{"formula": "Hf3ZrS6Se2", "sg": "No. 6", "case": "neutral S self-interstitial, 24-atom supercell, elemental reference states", "xc": "r2SCAN+SOC", "remark": "doubtful: it includes the strain energy of another functional's geometry", "formation energy E_f [eV]": 1.5}
{"formula": "Na2FeSe2", "sg": "No. 72", "case": "neutral missing Na atom, 30-atom supercell, elemental reference states", "xc": "DFT (r2SCAN)", "remark": "not the ground state", "formation energy E_f [eV]": 2.1}
{"formula": "Ti3Co2Pd2As4", "sg": "No. 6", "case": "neutral missing Pd atom (10-fold site), 33-atom supercell, elemental reference states", "xc": "BEEF-vdW", "remark": "doubtful: it includes the strain energy of another functional's geometry", "formation energy E_f [eV]": 0.7}
{"formula": "Sr3AlO", "sg": "No. 221", "case": "neutral H interstitial, 40-atom supercell, elemental reference states", "xc": "revTPSS", "remark": "doubtful: it includes the strain energy of another functional's geometry", "formation energy E_f [eV]": -0.7}
{"formula": "RbAg3Se2", "sg": "C2/m", "case": "neutral Se interstitial, 36-atom cell, from the pure elements", "xc": "DFT (r2SCAN)", "formation energy E_f [eV]": 1.1}
{"formula": "ZrCuAl", "sg": "P-6m2", "case": "neutral Zr vacancy (site 2 of 2), 36-atom cell, from the pure elements", "xc": "DFT-PBEsol", "formation energy E_f [eV]": 3.3}
{"formula": "Cd4SSeTe2", "sg": "No. 115", "case": "neutral H interstitial, 32-atom supercell, elemental reference states", "xc": "DFT-PBEsol", "formation energy E_f [eV]": 1.3}
{"formula": "Ta6VFe", "sg": "No. 139", "case": "neutral Ta antisite on the Fe site, 32-atom supercell, elemental reference states", "xc": "r2SCAN+rVV10", "remark": "doubtful: it includes the strain energy of another functional's geometry", "formation energy E_f [eV]": 0.1}